DFT results

TiNb$_{4}$TaC$_{6}$ (P1), neutral carbon-site vacancy (next to 5 Nb and 1 Ta), calculated in a cell of 36 atoms by DFT-HSE06 -> density of states within about 0.4 eV of the Fermi level 0.273 states/eV per atom
Hf$_{4}$C$_{2}$SbTe (P$\bar{6}$m2), silicon substitutional on carbon, 1 out of 8 by r2SCAN+SOC -> density of states within about 0.4 eV of the Fermi level 0.334 states/eV per atom
hexagonal MnCoGe (P6$_{3}$/mmc), gold substitutional on manganese, 1 out of 12 by HISS -> density of states within about 0.4 eV of the Fermi level 0.271 states/eV per atom, spin polarisation near the Fermi level -6.21 %, net spin moment of the cell 55.74 μB, largest spin moment on one atom 4.104 μB
Sc2BiO2 (I4/mmm), P substituting for Bi, 1 in 5 by DFT-PBEsol -> density of states within about 0.4 eV of the Fermi level 0.137 states/eV per atom
Sc4Pd2AuIn (R-3m), Ni substituting for Pd, 1 in 8 by DFT-PBEsol -> density of states within about 0.4 eV of the Fermi level 0.801 states/eV per atom
ordered PdSe$_{0.5}$S$_{1.5}$ (P2$_{1}$) by rVV10 -> density of states within about 0.4 eV of the Fermi level 0.223 states/eV per atom
ZrNi$_{12}$ (I4/mmm), neutral nickel-site vacancy (12-fold site), calculated in a cell of 26 atoms by DFT-r2SCAN -> density of states within about 0.4 eV of the Fermi level 1.186 states/eV per atom, spin polarisation near the Fermi level -63.37 %, net spin moment of the cell 11.86 μB, largest spin moment on one atom 0.670 μB
WTiMo₂S₈ (Imm2, #44) by SOGGA11 -> density of states within about 0.4 eV of the Fermi level 0.279 states/eV per atom
La4Pd2Ag5 (P-1), neutral Ag vacancy (site 3 of 3), 33-atom cell by DFT-HSE06 -> density of states within about 0.4 eV of the Fermi level 0.589 states/eV per atom
CuAsSe (Pnma), germanium substitutional on arsenic, 1 out of 8 by optPBE-vdW -> density of states within about 0.4 eV of the Fermi level 0.215 states/eV per atom
Zr$_{3}$Mo$_{3}$N$_{4}$ (R32), tungsten substitutional on zirconium, 1 out of 12 by OFR2 -> density of states within about 0.4 eV of the Fermi level 0.541 states/eV per atom
SrPdTe (P-6m2) by r2SCAN+SOC -> density of states within about 0.4 eV of the Fermi level 0.117 states/eV per atom
Hf$_{3}$AuCu$_{2}$Zn$_{3}$ (P31m), neutral copper-site vacancy, calculated in a cell of 27 atoms by DFT-r2SCAN -> density of states within about 0.4 eV of the Fermi level 0.606 states/eV per atom
alpha-Sn, lutetium substitutional, dopant: Lu, 6.25% by DFT-r2SCAN -> density of states within about 0.4 eV of the Fermi level 0.338 states/eV per atom
ScTiIr (P31m) by vdW-DF-cx -> density of states within about 0.4 eV of the Fermi level 1.077 states/eV per atom
rutile VO2 (P42/mnm), S substituting for O, 1 in 16 by EV93 -> density of states within about 0.4 eV of the Fermi level 0.359 states/eV per atom, spin polarisation near the Fermi level 94.60 %, net spin moment of the cell 7.995 μB, largest spin moment on one atom 1.378 μB
TiNiAl2 (P3m1), Pt substituting for Ni, 1 in 9 by DFT-r2SCAN -> density of states within about 0.4 eV of the Fermi level 0.611 states/eV per atom
PdNiGe (P4/nmm), neutral nitrogen at an interstitial site, calculated in a cell of 24 atoms by DFT-HSE06 -> density of states within about 0.4 eV of the Fermi level 0.308 states/eV per atom
SrBiAs (C2/c) by rev-vdW-DF2 (remark: doubtful) -> density of states within about 0.4 eV of the Fermi level 0.329 states/eV per atom
Y$_{6}$GaBi$_{2}$ (P31m) by DFT-r2SCAN -> density of states within about 0.4 eV of the Fermi level 1.246 states/eV per atom
MnFeCo$_{2}$ (P4/mmm) by MGGAC -> density of states within about 0.4 eV of the Fermi level 0.540 states/eV per atom, spin polarisation near the Fermi level 3.31 %, largest spin moment on one atom 3.279 μB
C15 NbCo$_{2}$, zirconium substitutional on cobalt, dopant: Zr, 6.25% by DFT-HSE06 -> density of states within about 0.4 eV of the Fermi level 0.805 states/eV per atom
Hf$_{2}$PSeS (P1) by OFR2 -> density of states within about 0.4 eV of the Fermi level 0.286 states/eV per atom
L12 AuCu3 (Pm-3m), Zr substituting for Au, 1 in 8 by DFT (LDA) -> density of states within about 0.4 eV of the Fermi level 0.335 states/eV per atom
MgTi$_{2}$Rh$_{3}$ (P4/mmm) by HSE03 -> density of states within about 0.4 eV of the Fermi level 0.584 states/eV per atom
TaNb$_{2}$SiC$_{4}$ (P3m1) by DFT (LDA) -> density of states within about 0.4 eV of the Fermi level 0.422 states/eV per atom
Si$_{2}$C (Cm), nitrogen substitutional on carbon (site 3 of 4), dopant: N, 25% by DFT-HSE06 -> density of states within about 0.4 eV of the Fermi level 0.092 states/eV per atom
La$_{2}$Cu$_{2}$O$_{5}$ (Pbam), tantalum substitutional on copper, 1 out of 8 by optB88-vdW (remark: doubtful: the average over energy may be far from the value at the Fermi level itself, and can even change the other way) -> density of states within about 0.4 eV of the Fermi level 0.189 states/eV per atom
Y$_{2}$Sc$_{2}$O (P4/mmm), neutral scandium antisite on the yttrium site, calculated in a cell of 30 atoms by TM -> density of states within about 0.4 eV of the Fermi level 1.165 states/eV per atom
In$_{2}$Al (Fddd) by DFT-PBEsol (remark: doubtful) -> density of states within about 0.4 eV of the Fermi level 0.403 states/eV per atom
Rh3Si (I4/mcm) by WC -> density of states within about 0.4 eV of the Fermi level 0.881 states/eV per atom
Y$_{3}$VPd$_{12}$ (P4/mmm), neutral yttrium-site vacancy (site 1 of 2), calculated in a cell of 32 atoms by r2SCAN+rVV10 -> density of states within about 0.4 eV of the Fermi level 0.688 states/eV per atom